Computed values

1. Y2MnRuSi2 (P-4m2, #115): r²SCAN average QTAIM atomic volume of Y 17.2 Å3, average QTAIM atomic volume of Mn 12.4 Å3, average QTAIM atomic volume of Ru 19.6 Å3, average QTAIM atomic volume of Si 23.6 Å3
2. orthorhombic Sr2SiO4: r²SCAN average QTAIM atomic volume of Sr 16.4 Å3, average QTAIM atomic volume of Si 2.7 Å3, average QTAIM atomic volume of O 15.4 Å3
3. ScCu2Au (I4/mmm, #139): r²SCAN average QTAIM atomic volume of Sc 10.1 Å3, average QTAIM atomic volume of Cu 14.2 Å3, average QTAIM atomic volume of Au 21.9 Å3
4. Zr3Co2CuAl3 (P-62m, #189): r²SCAN average QTAIM atomic volume of Zr 14.5 Å3, average QTAIM atomic volume of Co 20.0 Å3, average QTAIM atomic volume of Cu 23.2 Å3, average QTAIM atomic volume of Al 12.6 Å3
5. BaYBSe4 (P21/m, #11): r²SCAN+rVV10 average QTAIM atomic volume of Ba 27.0 Å3, average QTAIM atomic volume of Y 15.4 Å3, average QTAIM atomic volume of B 6.5 Å3, average QTAIM atomic volume of Se 31.4 Å3
6. Ba2InBiP (P21/m, #11): r²SCAN+rVV10 average QTAIM atomic volume of Ba 31.4 Å3, average QTAIM atomic volume of In 31.9 Å3, average QTAIM atomic volume of Bi 54.8 Å3, average QTAIM atomic volume of P 37.6 Å3
7. OsBe3 (I4/mmm, #139): r²SCAN average QTAIM atomic volume of Os 31.7 Å3, average QTAIM atomic volume of Be 2.1 Å3
8. Ca2PuO5 (C2/c): r²SCAN+U average QTAIM atomic volume of Ca 12.4 Å3, average QTAIM atomic volume of Pu 14.0 Å3, average QTAIM atomic volume of O 16.2 Å3
9. RbCdFe2Br8 (C2/m, #12): r²SCAN+U+rVV10 average QTAIM atomic volume of Rb 30.1 Å3, average QTAIM atomic volume of Cd 17.0 Å3, average QTAIM atomic volume of Fe 13.4 Å3, average QTAIM atomic volume of Br 38.1 Å3
10. Na2PaTi2S6 (C2/m, #12): r²SCAN average QTAIM atomic volume of Na 9.3 Å3, average QTAIM atomic volume of Pa 18.6 Å3, average QTAIM atomic volume of Ti 10.2 Å3, average QTAIM atomic volume of S 29.9 Å3
11. CsRb2CrCl6 (P21/c, #14): r²SCAN+U+rVV10 average QTAIM atomic volume of Cs 38.1 Å3, average QTAIM atomic volume of Rb 28.7 Å3, average QTAIM atomic volume of Cr 9.2 Å3, average QTAIM atomic volume of Cl 33.6 Å3
12. Rb2CoMnS4 (Fddd, #70): r²SCAN+rVV10 average QTAIM atomic volume of Rb 27.5 Å3, average QTAIM atomic volume of Co 11.7 Å3, average QTAIM atomic volume of Mn 11.3 Å3, average QTAIM atomic volume of S 31.6 Å3
13. WAl6Ge (Pm-3, #200): r²SCAN average QTAIM atomic volume of W 30.6 Å3, average QTAIM atomic volume of Al 11.7 Å3, average QTAIM atomic volume of Ge 24.2 Å3
14. La6CoPdPt2 (R3, #146): r²SCAN average QTAIM atomic volume of La 29.0 Å3, average QTAIM atomic volume of Co 25.7 Å3, average QTAIM atomic volume of Pd 31.3 Å3, average QTAIM atomic volume of Pt 33.1 Å3
15. Y2NiIn8 (P4/mmm): r²SCAN average QTAIM atomic volume of Y 16.9 Å3, average QTAIM atomic volume of Ni 16.0 Å3, average QTAIM atomic volume of In 25.4 Å3
16. C13H13ClN2O3 (P21, #4): r²SCAN+rVV10 average QTAIM atomic volume of C 9.6 Å3, average QTAIM atomic volume of H 5.4 Å3, average QTAIM atomic volume of O 17.0 Å3, average QTAIM atomic volume of N 15.8 Å3, average QTAIM atomic volume of Cl 30.3 Å3
17. CoAlSi (P21/m): r²SCAN average QTAIM atomic volume of Co 17.3 Å3, average QTAIM atomic volume of Al 7.0 Å3, average QTAIM atomic volume of Si 15.9 Å3
18. Zn2RhO4 (P4122, #91): r²SCAN average QTAIM atomic volume of Zn 9.7 Å3, average QTAIM atomic volume of Rh 10.7 Å3, average QTAIM atomic volume of O 11.5 Å3
19. Rb3La2YO6 (C2/m): r²SCAN average QTAIM atomic volume of Rb 24.6 Å3, average QTAIM atomic volume of La 19.3 Å3, average QTAIM atomic volume of Y 13.1 Å3, average QTAIM atomic volume of O 16.8 Å3
20. AgInBr4 (P-42c, #112): r²SCAN+rVV10 average QTAIM atomic volume of Ag 24.5 Å3, average QTAIM atomic volume of In 19.2 Å3, average QTAIM atomic volume of Br 38.6 Å3
21. WNi2Ir (I-4m2): r²SCAN average QTAIM atomic volume of W 13.0 Å3, average QTAIM atomic volume of Ni 10.5 Å3, average QTAIM atomic volume of Ir 16.7 Å3
22. L21 Ni2NbAl: r²SCAN average QTAIM atomic volume of Ni 15.7 Å3, average QTAIM atomic volume of Nb 13.4 Å3, average QTAIM atomic volume of Al 7.8 Å3
23. LaCeOs2P2O2 (P4mm, #99): r²SCAN average QTAIM atomic volume of La 19.0 Å3, average QTAIM atomic volume of Ce 17.8 Å3, average QTAIM atomic volume of Os 18.4 Å3, average QTAIM atomic volume of P 18.1 Å3, average QTAIM atomic volume of O 12.9 Å3
24. CaCuScTe3 (C2/m, #12): r²SCAN+rVV10 average QTAIM atomic volume of Ca 14.6 Å3, average QTAIM atomic volume of Cu 16.9 Å3, average QTAIM atomic volume of Sc 11.8 Å3, average QTAIM atomic volume of Te 39.1 Å3